the gas-phase oxidative addition Ru(cymene) + HF → RuH(cymene)F (cymene: p-cymene) was studied in ωB97X-D3(BJ), where its Hirshfeld atomic charge q(Ru) in the product equals 0.37 e.

the gas-phase reaction Ru(cymene) + Si(OH)(NH2)3 → RuH(OSi(NH2)3)(cymene) (second reactant: a molecular model of a silanol on nitride; surface modeled: silicon nitride; cymene: p-cymene) was studied in ωB97X-D3(BJ) (remark: the new group bends back onto the metal, which a surface may not allow), where its Hirshfeld atomic charge q(Ru) in the product equals 0.35 e.